DFT results

According to PET-MAD-S 1.6 (machine-learned potential), rhombohedral PdAu<sub>2</sub>Sn<sub>4</sub> (space group No. 166) (+1% axial strain in the [0001] direction) has a V/N of 23.1 Å3/atom.
According to r²SCAN, rhombohedral ordered In<sub>0.375</sub>Ga<sub>0.375</sub>Al<sub>0.25</sub>As (space group No. 160) has a V/N of 24.9 Å3/atom.
According to PBEsol, ScInSnAl (space group Pmmm) has a V/N of 20.9 Å3/atom.
At the GFN1-xTB (tight binding) level, SnSi5 (space group P3m1) (+3% biaxial strain in the (0001) plane) shows a V/N of 24.5 Å3/atom.